Calculated properties

Crystal; Space group; System; Theory; Result
CsI2F; P4/mmm; -; DFT-HSE06; theoretical smallest direct gap 2.26 eV
ZrMn6Ga2Sn4; P6/mmm; (0001) surface; DFT-r2SCAN; surface energy per unit area 1.13 J m-2
Zn2SnGeN4; Pc; temperature: 300; Boltzmann equation in the hybrid HSE06; "average lattice thermal conductivity at 300 K (HSE06) 45.2 W/mK; smallest eigenvalue of κ_lat (HSE06, phonon BTE, T = 300 K) 43.56 W/mK; highest-to-lowest directional ratio of lattice thermal conductivity κl at 300 K obtained by solving the BTE with HSE06 1.11; HSE06-BTE average phonon linewidth normalized by frequency at 300 K 0.69 %; off-diagonal share of the lattice thermal conductivity at 300 K in an HSE06 BTE calculation 0.36 %"
Sc2InC(10-12) surface; P63/mmc; -; DFT-r2SCAN; surface energy per unit area 1.34 J m-2